{"compound": "ordered Hf0.125Zr0.875O2", "space_group": "#119", "method": "PBE0", "band gap by PBE0 [eV]": 6.52}
{"compound": "ordered W0.125Mo0.875O3", "space_group": "#146", "method": "PBE0", "band gap by PBE0 [eV]": 4.35}
{"compound": "NaAl(CN2)2", "space_group": "Pnma", "method": "PBE0", "band gap by PBE0 [eV]": 5.89}
{"compound": "clinopyroxene ZnSiO3", "space_group": "#15", "method": "PBE0", "band gap by PBE0 [eV]": 6.28}